crystal & symmetry & system & functional & remark & result \\
\hline
ZrSe3 & - & sheet, +4.8% biaxial strain in its plane & PET-OMat-S (machine-learned potential) & - & energy relative to the unstrained cell 33.30 meV/atom; mean in-plane stress, positive in tension 3.875 N/m \\
W2MoCo2Ni7 & C2/m & -4.5% biaxial strain in the (010) plane & CHGNet 0.3.0 (machine-learned potential) & - & energy relative to the unstrained cell 45.60 meV/atom; mean in-plane stress, positive in tension -13.12 GPa \\
GaZnAsS & No. 160 & +0.8% isotropic strain within the (0001) plane & r2SCAN+D3(BJ)-ATM & - & energy relative to the unstrained cell 1.425 meV/atom; mean in-plane stress, positive in tension 1.332 GPa \\
LiH$_4$PCO$_3$ & No. 14 & under uniaxial strain of -1.2% in the [010] direction & rVV10 & - & energy relative to the unstrained cell 0.173 meV/atom; uniaxial stress, positive in tension -0.437 GPa \\
Al$_5$In$_2$As$_6$Sb & No. 160 & under uniaxial strain of +1.5% in the [1-100] direction & r2SCAN & - & energy relative to the unstrained cell 1.722 meV/atom; uniaxial stress, positive in tension 1.471 GPa \\
Au$_4$Ti & No. 87 & +1% isotropic strain within the (001) plane & r2SCAN+rVV10+SOC & - & energy relative to the unstrained cell 0.980 meV/atom; mean in-plane stress, positive in tension 1.043 GPa \\
AlKTe$_2$ & No. 84 & -3% isotropic strain within the (001) plane & MACE-MPA-0+D3(BJ) (machine-learned potential) & - & energy relative to the unstrained cell 5.698 meV/atom; mean in-plane stress, positive in tension -0.794 GPa \\
In$_3$Pd$_2$ & No. 164 & +2.4% biaxial strain in (0001), no Poisson relaxation & PBEsol & doubtful & energy relative to the unstrained cell 15.40 meV/atom \\